Simulation summary

| Crystal | Case | Theory | Remark | Result |
|---|---|---|---|---|
| bare W(110) surface | bis(cyclopentadienyl)dihydridomolybdenum adsorbed, cell footprint 1.13 nm² | transition-state theory on optB88-vdW//r2SCAN+rVV10 | not checked against measurements; the adsorbed molecule has a nearly broken bond | Arrhenius activation energy of molecular desorption (250 °C) 4.69 eV; log10 of the rate constant of molecular desorption in s⁻¹ (150 °C) -37.4; log10 of the rate constant of molecular desorption in s⁻¹ (250 °C) -26.7; log10 of the rate constant of molecular desorption in s⁻¹ (350 °C) -19.5; log10 of the rate constant of molecular desorption in s⁻¹ (450 °C) -14.3 |
| bare Mo(110) surface | MoO2Cl2 adsorbed on a full inhibitor layer of 1,3-dimethylimidazol-2-ylidene (bound by IMe → C5H7N2* + ½ H2; 2.6 per nm²), cell footprint 1.54 nm² | transition-state theory on rev-vdW-DF2//r2SCAN+rVV10 | not checked against measurements; the inhibitors move aside, over an unknown barrier; with estimated vibrations | Arrhenius activation energy of molecular desorption (400 °C) 1.34 eV; log10 of the rate constant of molecular desorption in s⁻¹ (250 °C) 5.2; log10 of the rate constant of molecular desorption in s⁻¹ (400 °C) 8.1; log10 of the rate constant of molecular desorption in s⁻¹ (550 °C) 9.9 |
| amorphous SiO2 with 4.1 OH per nm² | AlCl3 adsorbed on a full inhibitor layer of (dimethylamino)trimethylsilane (bound by SiMe3(NMe2) + H* → SiC3H9* + C2H7N; 2.8 per nm²), less one molecule per cell,, 1.45 nm² cell | transition-state theory on HSE06-D3(BJ)//r2SCAN+rVV10 | not checked against measurements; one patch of a glass that a learned potential made; the slab has a lower form; with estimated vibrations | Arrhenius activation energy of molecular desorption (250 °C) 1.56 eV; log10 of the rate constant of molecular desorption in s⁻¹ (150 °C) -0.4; log10 of the rate constant of molecular desorption in s⁻¹ (250 °C) 3.1; log10 of the rate constant of molecular desorption in s⁻¹ (350 °C) 5.5 |
| a-Si$_3$N$_4$ with an areal density of 4.3 per nm² for NH$_2$ and 4.3 per nm² for NH | HfCl4 adsorbed on a full inhibitor layer of benzotriazole (bound by benzotriazole + NH2* → C6H4N3* + NH3; 3.4 per nm²), cell footprint 1.16 nm² | transition-state theory on ωB97M-V//r2SCAN+rVV10 | not checked against measurements; one patch of a glass that a learned potential made; the slab has a lower form; with estimated vibrations | Arrhenius activation energy of molecular desorption (250 °C) 0.65 eV; log10 of the rate constant of molecular desorption in s⁻¹ (150 °C) 8.7; log10 of the rate constant of molecular desorption in s⁻¹ (250 °C) 10.2; log10 of the rate constant of molecular desorption in s⁻¹ (350 °C) 11.2 |
| clean (100) surface of TiN | TiCl4 adsorbed on a full inhibitor layer of aniline (bound by aniline → C6H6N* + ½ H2; 4.5 per nm²), less one molecule per cell,, cell footprint 1.78 nm² | transition-state theory on rev-vdW-DF2//r2SCAN+rVV10 | not checked against measurements; with estimated vibrations | Arrhenius activation energy of molecular desorption (250 °C) 2.31 eV; log10 of the rate constant of molecular desorption in s⁻¹ (150 °C) -9.3; log10 of the rate constant of molecular desorption in s⁻¹ (250 °C) -4.1; log10 of the rate constant of molecular desorption in s⁻¹ (350 °C) -0.5 |
| amorphous Al$_2$O$_3$ with 7.2 OH/nm² | H2 adsorbed on a full inhibitor layer of trichloro(propyl)silane (bound by Si(nPr)Cl3 + H* → SiC3H7Cl2* + HCl; 2.7 per nm²), cell footprint 1.11 nm² | transition-state theory on r2SCAN+rVV10 | this method missed its lab check on layers' densities and losses; one patch of a glass that a learned potential made; the slab has a lower form | Arrhenius activation energy of molecular desorption (250 °C) 0.03 eV; log10 of the prefactor of molecular desorption in s⁻¹ (250 °C) 12.7; log10 of the rate constant of molecular desorption in s⁻¹ (150 °C) 12.3; log10 of the rate constant of molecular desorption in s⁻¹ (250 °C) 12.4; log10 of the rate constant of molecular desorption in s⁻¹ (350 °C) 12.5; log10 of the rate constant of molecular desorption in s⁻¹ (450 °C) 12.5 |
| bare Ru(0001) surface | isopropoxodimethylaluminium adsorbed on a full inhibitor layer of aniline (bound by aniline → C6H6N* + ½ H2; 1.9 per nm²), less one molecule per cell,, cell footprint 1.57 nm² | transition-state theory on rev-vdW-DF2//r2SCAN+rVV10 | not checked against measurements; with estimated vibrations | Arrhenius activation energy of molecular desorption (250 °C) 2.04 eV; log10 of the rate constant of molecular desorption in s⁻¹ (150 °C) -4.6; log10 of the rate constant of molecular desorption in s⁻¹ (250 °C) 0.0; log10 of the rate constant of molecular desorption in s⁻¹ (350 °C) 3.2 |
| amorphous HfO2 with 6.7 OH per nm² | tetrakis(dimethylamido)hafnium adsorbed on a full inhibitor layer of aniline (bound by aniline + OH* → C6H6N* + H2O; 4.2 per nm²), less one molecule per cell,, 1.19 nm² cell | transition-state theory on ωB97M-V//r2SCAN+rVV10 | not checked against measurements; one patch of a glass that a learned potential made; with estimated vibrations | Arrhenius activation energy of molecular desorption (250 °C) 0.99 eV; log10 of the rate constant of molecular desorption in s⁻¹ (150 °C) 7.3; log10 of the rate constant of molecular desorption in s⁻¹ (250 °C) 9.6; log10 of the rate constant of molecular desorption in s⁻¹ (350 °C) 11.1 |
| p(2×2) asymmetric-dimer structure of clean Si(100) | SiHCl3 adsorbed, cell footprint 1.18 nm² | transition-state theory on optB88-vdW//r2SCAN+rVV10 | not checked against measurements | Arrhenius activation energy of molecular desorption (250 °C) 0.43 eV; log10 of the rate constant of molecular desorption in s⁻¹ (150 °C) 10.7; log10 of the rate constant of molecular desorption in s⁻¹ (250 °C) 11.7; log10 of the rate constant of molecular desorption in s⁻¹ (350 °C) 12.3; log10 of the rate constant of molecular desorption in s⁻¹ (450 °C) 12.8 |
| hydroxylated monoclinic ZrO$_2$(-111) with 4.5 bridging OH nm⁻² | bis(ethylcyclopentadienyl)ruthenium adsorbed on a full inhibitor layer of acetic acid (bound by AcOH + OH* → C2H3O2* + H2O; 4.5 per nm²), less one molecule per cell,, cell footprint 1.33 nm² | transition-state theory on rev-vdW-DF2//r2SCAN+rVV10 | not checked against measurements; with estimated vibrations | Arrhenius activation energy of molecular desorption (250 °C) 0.79 eV; log10 of the rate constant of molecular desorption in s⁻¹ (150 °C) 8.8; log10 of the rate constant of molecular desorption in s⁻¹ (250 °C) 10.6; log10 of the rate constant of molecular desorption in s⁻¹ (350 °C) 11.8 |